First-principles data

With DFT (PBEsol), we obtain for K4OCl2 [I4/mmm] a ρ of 1.997 g/cm³, a nearest-neighbor distance averaged over all atoms of 2.693 Å, a unit-cell edge length a of 5.069 Å, a lattice parameter c of 15.74 Å and a K-site bond distance averaged over the first neighbor shell of 2.529 Å. With DFT (r2SCAN), we obtain for AuSbSr2 [No. 38] a ρ of 6.366 g/cm³, a nearest-neighbor distance averaged over all atoms of 3.213 Å, a unit-cell edge length a of 4.759 Å, a b of 4.488 Å, a lattice parameter c of 12.07 Å and a shortest Au–X distance (X any atom) of 3.127 Å. Calculations on Mn8Pd [No. 139] with DFT (r2SCAN) yield a ρ of 9.172 g/cm³, a nearest-neighbor distance averaged over all atoms of 2.370 Å, a unit-cell edge length a of 7.504 Å, a lattice parameter c of 3.510 Å and an average distance from the Mn site to its 12 nearest neighbors of 2.487 Å. With r2SCAN+D3(BJ), we obtain for Cl4LaSe4Th [No. 5] a ρ of 4.665 g/cm³, a nearest-neighbor distance averaged over all atoms of 2.579 Å, a unit-cell edge length a of 6.867 Å, a b of 14.21 Å, a lattice parameter c of 6.748 Å and a β (conventional cell) of 116.4 degrees. With hybrid DFT (HSE06), we obtain for Cd2Mg2S3Se [No. 44] a ρ of 4.720 g/cm³, a nearest-neighbor distance averaged over all atoms of 2.630 Å, a unit-cell edge length a of 5.398 Å, a b of 5.402 Å, a lattice parameter c of 10.82 Å and an average nearest-neighbor distance around S (CN = 6) of 2.694 Å. With DFT (r2SCAN), we obtain for AlGeSb [No. 166] a ρ of 4.424 g/cm³, a nearest-neighbor distance averaged over all atoms of 2.597 Å, a unit-cell edge length a of 4.249 Å, a lattice parameter c of 31.88 Å and an average distance from the Al site to its 4 nearest neighbors of 2.631 Å. Calculations on Co3Ta2V [No. 166] with DFT (r2SCAN) yield a ρ of 12.63 g/cm³, a nearest-neighbor distance averaged over all atoms of 2.479 Å, a unit-cell edge length a of 4.872 Å, a lattice parameter c of 11.31 Å and an average nearest-neighbor distance around Co (CN = 12) of 2.601 Å. Calculations on Ti3RuCN [Imm2] with DFT (r2SCAN) yield a ρ of 5.985 g/cm³, a nearest-neighbor distance averaged over all atoms of 2.003 Å, a unit-cell edge length a of 4.164 Å, a b of 4.181 Å, a lattice parameter c of 8.626 Å and an average distance from the Ru site to its 3 nearest neighbors of 2.072 Å. Calculations on Ge2RhSi3Zr3 [No. 189] with DFT (r2SCAN) yield a ρ of 6.713 g/cm³, a nearest-neighbor distance averaged over all atoms of 2.606 Å, a unit-cell edge length a of 6.717 Å, a lattice parameter c of 3.837 Å and an average distance from the Si site to its 12 nearest neighbors of 2.861 Å. Calculations on Al4BrI3O4 [No. 8] with r2SCAN+D3(BJ) yield a ρ of 4.596 g/cm³, a nearest-neighbor distance averaged over all atoms of 2.154 Å, a unit-cell edge length a of 18.80 Å, a b of 3.679 Å, a lattice parameter c of 6.627 Å and a β (conventional cell) of 94.23 degrees. Calculations on HfCuGa [Immm] with DFT (r2SCAN) yield a ρ of 10.77 g/cm³, a nearest-neighbor distance averaged over all atoms of 2.555 Å, a unit-cell edge length a of 4.161 Å, a b of 6.310 Å, a lattice parameter c of 7.324 Å and an average distance from the Ga site to its 11 nearest neighbors of 2.818 Å. With hybrid DFT (HSE06), we obtain for CaTi2O5 [C2] a ρ of 3.787 g/cm³, a nearest-neighbor distance averaged over all atoms of 1.898 Å, a unit-cell edge length a of 16.83 Å, a b of 3.781 Å, a lattice parameter c of 9.079 Å and a β (conventional cell) of 100.7 degrees.